Calculated properties

| formula | space group | system | theory | remark | result |
|---|---|---|---|---|---|
| clean Mo(110) | - | C atom (bonded to 3 H and C; one of 3 alike) of intact adsorbed (3-aminopropyl)triethoxysilane, areal coverage of 0.65 per square nanometer | r²SCAN ΔSCF on r²SCAN+rVV10 geometries | not checked against measurements; the hole is probably overscreened in this small cell | core-level C 1s binding-energy shift (relative to C bonded to 3 H and C in gaseous APTES, after adding the adsorbate-free surface's work function) 0.01 eV; final-state (screening) part of the C 1s shift (relative to C bonded to 3 H and C in gaseous APTES, after adding the adsorbate-free surface's work function) -1.94 eV |
| loss of one H atom from adsorbed CH<sub>3</sub>CHCH<sub>3</sub> to the Si/Ti-terminated Ti<sub>5</sub>Si<sub>3</sub>(0001) surface, leaving CH<sub>3</sub>CHCH<sub>2</sub>* and H* | - | - | RPBE//rev-vdW-DF2 | the program warned about an electronic state; the barrier may be too low, as DFT didn't follow the whole path | intrinsic activation energy of the surface step, from the adsorbed reactant 0.89 eV |
| copper (Cu) | Fm-3m | (111) cleavage through a layer of substitutional Bi on Cu sites, Bi areal density 6.03 nm⁻², i.e. 1 per 3 in-plane primitive cells, uncharged cell, interlayer spacing 2.06 Å at the cut | r²SCAN+rVV10 on r²SCAN geometries | the same calculation in r2SCAN missed its lab check; the guests by themselves already part the crystal | change in relaxed work of separation per Bi atom (bulk-to-surface segregation energy, negative if embrittling) -2.37 eV; relative change in relaxed cleavage energy compared with the pristine crystal -61.5 % |
| a-InGaZnO (In:Ga:Zn = 5:1:6) | - | hydroxyl's H at interstitial H (charge -1; with two electrons trapped on metals) | LAK on r²SCAN geometries | such values missed their lab check, which had only other elements; a learned potential made the glass; most sites may ionize in a larger cell; some sites aren't minima in HSE06; most sites include a lasting rearrangement of the glass; most sites are probably less stable than at charge +1 | ²H C_Q magnitude (mean of the 8 sites on O bonded to 1 In and 1 Zn) 0.246 MHz; ²H C_Q magnitude (mean of the 7 sites on O bonded to 1 In and 2 Zn) 0.248 MHz |
| ordered Mg<sub>0.5</sub>Zn<sub>0.5</sub>Se | P-4m2 | chromium interstitial (Cr<sub>i</sub>), ordered alloy | r²SCAN+rVV10 with HSE06 band edges | a lower state may be missing; a further charge may be stable; a charge may not be stable | highest stable charge state 3 e |
| NiF<sub>2</sub>(110) | - | reaction NiI* + F* → Ni vacancy + NiFI(g) at a top Ni atom (originally bonded to 5 F), in-plane supercell area: 1.20 nm2 | r²SCAN+rVV10 | not checked against measurements | E<sub>des</sub> of the etch product 5.27 eV |
| clean Ru(0001) | - | band of the C-H stretch of CH bonded to two C and Ru (4 modes per cell) at the reacting site before the step C5H5* → C5H4* + H* (earlier: Cp is adsorbed alone), slab model with a cell area of 1.0 nm² | rev-vdW-DF2 | not checked against measurements | infrared intensity per cell for polarization perpendicular to the surface 0.1 km/mol |
| Si-doped InAlP<sub>2</sub> (P4̅m2), 6.25% Si_P, 1.4×10²¹ cm⁻³ | - | periodically doped ordered alloy, neutral impurities, r2SCAN cell parameters from before doping, excluding SOC | r²SCAN | not checked against measurements | energy shift of the top of the valence band on doping, with the cores of the host atoms lined up 0.291 eV; Bloch spectral weight of the VB edge 79 %; Si character of the VBM 12 %; E<sub>C</sub>(doped) − E<sub>C</sub>(undoped) with the host cores aligned 0.063 eV; unfolded spectral weight of the conduction band minimum 99 %; Si contribution to the conduction band minimum 1.2 % |
| thermal ALD, film: NbSi<sub>2</sub>, starting surface: NbSi<sub>2</sub>(10-12), Si-terminated, pulse sequence: Nb(CH<sub>3</sub>O)<sub>5</sub>, SiH<sub>3</sub>N(CH<sub>3</sub>)<sub>2</sub> | - | doses: 10 Pa for 2 s then 100 Pa for 10 s, with 5 s purges | a mean-field microkinetic model on r²SCAN+rVV10//rev-vdW-DF2 (worse than guessing on published processes) | this model missed its lab check; growth from the precursor alone may be false; the model has no sink for the precursor's carbon, so any that stays limits growth; saturation is unsure, as dense layers rebuild the surface; no growth of NbSi2, with solid SiO2 favoured; that may be false, as this functional puts deposition too far uphill; not yet steady | net Si growth per cycle at 300 °C 0.00 atoms/nm² |
| hafnia (HfO<sub>2</sub>) | Pca2<sub>1</sub> | vacancy–magnesium defect pair (V<sub>O</sub>–Mg<sub>Hf</sub>), charge -1, spin 1/2, on the O site with 3 Hf at a mean 2.10 Å, about C1 symmetry, nucleus: Hf with 6 O at 2.01 to 2.23 Å, 3.56 Å from the atom with the most spin | r²SCAN on HSE06 geometries | hardly checked against measurements for such a metal; the electron may be partly the host's own; the orbital term is left out, and may be large; the isotropic part lacks core polarization | ¹⁷⁷Hf isotropic hyperfine parameter a<sub>iso</sub> 101 MHz; ¹⁷⁷Hf anisotropic hyperfine parameter b (A∥ = a + 2b) 10.1 MHz |
| amorphous In-Ga-Zn oxide (In:Ga:Zn = 1:1:2) | - | In atom (with a share of the trapped electrons; neighbours O at 2.11, 2.12, 2.25 and 2.44 Å; nearest metal Ga at 2.67 Å; 4.56 Å from the defect) at interstitial H (charge -1; as a hydroxyl; nearest metals Zn at 2.5 Å, Zn at 2.6 Å, Zn at 2.6 Å, Zn at 2.6 Å and In at 2.7 Å) | r²SCAN ΔSCF | not checked against measurements; a learned potential made the glass; it may ionize in a larger cell; metals trap two of the electrons, and in HSE06 such forms are almost never as stable as charge +1; includes a lasting rearrangement of the glass; without the cell's charged background, about 0.2 eV higher per unit of positive charge | ΔBE(In 3d) relative to the In mean in the defect-free film -0.30 eV |
| zinc-blende AlAs | F-43m | Be on Al's site next to interstitial H, in its lowest form at each charge | HSE06 | not checked against measurements | lowest eigenvalue of the elastic dipole tensor in charge state 0 (positive for lattice expansion) -1.7 eV; second-largest principal component of the elastic dipole tensor for charge state 0 (positive if the defect expands the lattice) -1.7 eV; highest principal component of the elastic dipole tensor, P<sub>max</sub> (charge state 0, positive for expansion of the host) 2.2 eV |
| a-InGaZnO (In:Ga:Zn = 5:1:3) | - | Ga atom (bonded to 4 O; to 5 O without the defect; 3.56 Å from the defect) at an O vacancy holding one H (charge -1; as H on metal; the missing O was bonded to 2 In and 2 Zn; nearest metals In at 1.6 Å, In at 2.0 Å, Zn at 2.1 Å, Zn at 3.2 Å and Zn at 3.5 Å) | HSE06 on r²SCAN geometries | such values missed their lab check; a learned potential made the glass; metals trap two of the electrons, and in HSE06 such forms are almost never as stable as charge +1 | gallium-71 quadrupolar coupling C_Q 11.5 MHz |
| gaseous NbCl4(OtBu) | - | name: (tert-butoxo)tetrachloroniobium | binary-encounter-Bethe (BEB) theory on Hartree-Fock orbitals with an ωB97M-V threshold | not checked against measurements | 100 eV total electron ionisation (EI) cross-section 25.9 Å²; 200 eV total electron ionisation (EI) cross-section 20.7 Å²; 500 eV total electron ionisation (EI) cross-section 12.2 Å²; 1000 eV total electron ionisation (EI) cross-section 7.37 Å² |
| wurtzite aluminum nitride | P6<sub>3</sub>mc | hydrogen–boron defect pair (H<sub>i</sub>–B<sub>Al</sub>), charge 0, spin 1/2, about Cs symmetry, nucleus: Al with 4 N at 1.87 to 1.90 Å, 4.78 Å from the atom with the most spin, mean of 2 alike | PBEsol on HSE06 geometries | this charge is never the stable one | ²⁷Al nuclear quadrupole coupling constant (NQCC) 2.02 MHz; spin density integrated over the atom's Voronoi cell 0.005 electrons |
| amorphous InZnO_x (In/Zn = 1/3) | - | O atom (bonded to 4 Zn at 1.93 to 1.99 Å), defect-free, melt-quenched sample 6 | r²SCAN | such values missed their lab check; a learned potential made the glass | ¹⁷O quadrupolar coupling constant C_Q -1.68 MHz; electric-field-gradient (EFG) asymmetry η 0.40 |
| α-cristobalite SiO2(101) with 4.9 single silanols per nm², after adding 2.5 HF per nm² | - | one impact of a neutral 25 eV Ar atom, incident along the normal, on a line that passes 1.30 Å from O 1.1 Å below the top and 0.26 Å from Si 2.1 Å below the top, slab at 0 K, depths below the host's highest atom, negative above it | r²SCAN molecular dynamics | one trajectory, not a mean | instantaneous separation r between the projectile and its nearest neighbour at 1.2 fs 3.35 Å; instantaneous separation r between the projectile and its nearest neighbour at 7.1 fs 2.93 Å; instantaneous separation r between the projectile and its nearest neighbour at 13 fs 2.62 Å; instantaneous separation r between the projectile and its nearest neighbour at 18.9 fs 2.47 Å; instantaneous separation r between the projectile and its nearest neighbour at 24.9 fs 2.37 Å; instantaneous separation r between the projectile and its nearest neighbour at 30.9 fs 1.92 Å |
| reaction AlH3Br* + ZrBr3* → ZrHBr3* + AlH2Br* on Al-terminated D023-ZrAl3(110) | - | - | r²SCAN+rVV10//rev-vdW-DF2 | this method puts whole depositions too far uphill | energy change of the surface reaction, each species adsorbed on its own -0.90 eV |
| HfZrO4 | Pc | Al on Hf's site next to Si on Hf's site, polar orthorhombic phase, Hf and Zr in alternate (001) planes, charge 0, spin 1/2, about C1 symmetry, nucleus: Zr with 7 O at 2.02 to 2.37 Å, 2.15 Å from the atom with the most spin | HSE06 | a lower, rearranged state exists; the isotropic part is numerically unsure by about 3 MHz; the isotropic part lacks core polarization | smallest-magnitude principal value of the ⁹¹Zr hyperfine tensor 6.18 MHz; ⁹¹Zr principal hyperfine coupling constant of intermediate magnitude 7.74 MHz; ⁹¹Zr hyperfine interaction tensor eigenvalue of greatest magnitude 8.23 MHz |
| Al8SbAs7 | F-43m | interstitial Fe, an ordered alloy | r²SCAN | - | Bader charge of the Fe atom in charge state +2 0.61 e; Bader charge of the Fe atom in charge state +1 0.26 e; Bader charge of the Fe atom in charge state 0 -0.15 e |
| gaseous AlH(OEt) | - | name: ethoxohydridoaluminium | binary-encounter-Bethe (BEB) theory on G0W0 levels//ωB97X-D3(BJ) | not checked against measurements | 8 eV total electron ionisation (EI) cross-section 0.00698 Å²; 10 eV total electron ionisation (EI) cross-section 0.350 Å²; 12 eV total electron ionisation (EI) cross-section 0.822 Å²; 15 eV total electron ionisation (EI) cross-section 2.12 Å²; 20 eV total electron ionisation (EI) cross-section 4.70 Å²; 30 eV total electron ionisation (EI) cross-section 8.22 Å² |
| one Si atom on free-standing graphene with a single C vacancy whose 3 rim atoms are replaced by N | - | - | transition-state theory on rev-vdW-DF2 on r²SCAN+rVV10 geometries | not checked against measurements; only between two bound sites, not for getting free; leaving the opening costs more; rough, by a factor of ten or more; no tunnelling | log₁₀(k/s⁻¹) for through-sheet barrier crossing from the landing site at 25 °C -47.0; log₁₀(k/s⁻¹) for through-sheet barrier crossing from the landing site at 400 °C -13.8 |
| low-density amorphous InGaZnO<sub>4</sub> (5.24 g/cm³) | - | O atom (neighbours Ga at 1.80 Å (which has 3 O), Ga at 1.91 Å (4 O), Zn at 1.96 Å (4 O); 4.36 Å from the defect) at an O vacancy holding one H (charge 0; as H on metal; the missing O was bonded to 2 In and 2 Zn; nearest metals In at 2.0 Å, Zn at 2.2 Å, Zn at 2.2 Å, In at 2.2 Å and Ga at 2.7 Å) | r²SCAN | not checked against measurements; a learned potential made the glass; it may ionize in a larger cell; this form is never the stable one in HSE06 | ¹⁷O isotropic hyperfine coupling constant -49.9 MHz; ¹⁷O hyperfine principal value (smallest in magnitude) -35.3 MHz; intermediate-magnitude ¹⁷O A-tensor principal component -35.5 MHz; principal ¹⁷O hyperfine coupling constant of largest magnitude -78.9 MHz |
| amorphous GaZnO_x (Ga/Zn = 2/1) | - | O atom (neighbours Ga at 1.92 Å (which has 4 O), Ga at 1.98 Å (3 O), Ga at 2.03 Å (5 O), Zn at 2.18 Å (4 O); 2.8 Å from the defect) at interstitial H (charge -1; as H on metal; nearest metals Ga at 1.5 Å, Ga at 3.3 Å, Zn at 3.3 Å, Ga at 3.3 Å and Ga at 3.4 Å) | LAK ΔSCF on r²SCAN geometries | not checked against measurements; a learned potential made the glass; usually not the lowest form at this charge; includes a lasting rearrangement of the glass; without the cell's charged background, about 0.2 eV higher per unit of positive charge | ΔBE(O 1s) relative to the O mean in the defect-free film 0.73 eV |
| beta-Si<sub>3</sub>N<sub>4</sub> (10-10) (clean surface) | - | surface Si atom (bonded to 3 N, and to O of the adsorbate; 0.5 Å above the adsorbate-free surface's top heavy atom) beside intact adsorbed acetic acid, areal coverage of 0.76 per square nanometer | r²SCAN on r²SCAN+rVV10 geometries | at best metastable, as a reacted form is lower; a bond of the surface opens | Si Bader charge (ground state) 3.10 e; final-state partial charge on Si from Bader analysis, including the charge of the core hole 3.11 e |
| diamond cubic silicon | Fd-3m | beryllium interstitial (Be<sub>i</sub>), charge +1, spin 1/2, about D3d symmetry, nucleus: Si with 1 Be at 2.30 Å and 4 Si at 2.35 to 2.43 Å, 2.3 Å from the atom with the most spin, mean of 6 alike | DD-PBE0 on HSE06 geometries | the isotropic part lacks core polarization | ²⁹Si isotropic hf coupling (A<sub>xx</sub> + A<sub>yy</sub> + A<sub>zz</sub>)/3 6.21 MHz; axial component b of the ²⁹Si hyperfine tensor (A∥ = a + 2b) -1.25 MHz |
| cubic diamond (carbon) | - | tin–beryllium defect pair (Sn<sub>C</sub>–Be<sub>C</sub>), lowest formation energy configuration for each q | r²SCAN | - | relaxation volume in charge state 0 16.2 Å³; formation energy sensitivity to equibiaxial tensile strain in the (001) plane for the defect with charge 0, ∂E<sub>form</sub>/∂ε -812 meV/%; dE_f/dε for uniaxial stress ∥ [110] (ε > 0 in tension, q = 0, min. over orientations) -514 meV/%; strain derivative of the defect formation energy for uniaxial stress along [110] (tensile strain positive), charge state 0, maximum over defect orientations -287 meV/% |
| polar orthorhombic (Pca21) ZrO<sub>2</sub> with Sc on 12.5% of the cation sites and Mo on 6.25% of the cation sites | - | no applied stress, random alloy modelled by one Zr<sub>26</sub>Sc<sub>4</sub>Mo<sub>2</sub>O<sub>64</sub> SQS, single-domain, axis convention: 1 the longest axis, 3 parallel to P on the fluorite-referenced branch | r²SCAN+rVV10 | - | electronic (clamped-ion) part of the piezoelectric coefficient e33 0.64 C/m2; e33, ionic part -2.64 C/m2; clamped-ion elastic stiffness constant c33 426 GPa |
| hexagonal gallium(III) nitride | - | nitrogen–scandium defect pair (N<sub>i</sub>–Sc<sub>Ga</sub>), charge +1, spin 1, about Cs symmetry, nucleus: Sc with 6 N at 2.03 to 2.64 Å, part of the defect, 2.12 Å from the atom with the most spin | HSE06 | transition-metal guests' couplings missed their lab check | smallest-magnitude principal value of the ⁴⁵Sc hyperfine tensor 16.2 MHz; eigenvalue of the hyperfine matrix A(⁴⁵Sc) with the middle absolute value 17.5 MHz; eigenvalue of the hyperfine matrix A(⁴⁵Sc) with the largest absolute value 26.2 MHz; core-polarization contribution to the ⁴⁵Sc isotropic hyperfine coupling constant -3.37 MHz |
| the Ti-terminated C49 TiSi2(010) / 7 atomic planes of Ta-terminated rock-salt TaN(111) / Ti-terminated C49 TiSi2(010) junction | - | listed from the bottom up, matched at 8:12:8 surface cells, strained by up to 2.9%, each crystal's close-packed rows turned from the last one's by 11° then 11° | r²SCAN | an idealized interface | net Bader charge of the lower TiSi<sub>2</sub> layer normalised by area -0.5 e/nm²; total Bader net charge of the TaN divided by cross-sectional area 1.0 e/nm²; Bader-partitioned net charge per unit area of the upper TiSi<sub>2</sub> -0.5 e/nm² |
| SiC (polytype 3C, space group F-43m, dopant Mg, C-site dopant occupancy 3.12%, concentration 1.5×10²¹ cm⁻³) | - | periodic doping, neutral charge state, lattice vectors held at pristine r2SCAN values, 3m symmetry at the dopant, SOC off | r²SCAN | not checked against measurements; another form is close in energy, and other methods may prefer it | band velocity ratio to the undoped crystal, valence band, unfolded from the dopant superlattice, at the one-hole-per-dopant level 0.93; unfolded VB spectral weight retention at the one-hole-per-dopant level 71 %; Mg contribution to the valence band at the one-hole-per-dopant level 0.2 %; original-atom share of the valence band before doping at the one-hole-per-dopant level 2.3 % |
| beta-Ga2O3 | C2/m | Ir on Ga's site, charge +2, spin 1, on the Ga site with 6 O at a mean 2.00 Å, about Cs symmetry, nucleus: Ga with 6 O at 1.91 to 2.11 Å, 3.13 Å from the atom with the most spin, mean of 2 alike | HSE06 | the isotropic part lacks core polarization | A<sub>iso</sub>(⁶⁹Ga) -10.9 MHz; ⁶⁹Ga anisotropic hyperfine parameter b (A∥ = a + 2b) 0.34 MHz |